DFT results

1. amorphous InGaZnO₄, Zn atom (bonded to 4 O; 3.83 Å from the defect) at an O vacancy (charge 0; the missing O was bonded to 1 In, 1 Ga and 2 Zn; nearest metals Zn at 1.5 Å, Ga at 2.0 Å, Zn at 2.3 Å, In at 2.9 Å and Ga at 3.3 Å): HSE06 on r2SCAN geometries (remark: such values missed their lab check; a learned potential made the glass) C_Q(⁶⁷Zn) 20.5 MHz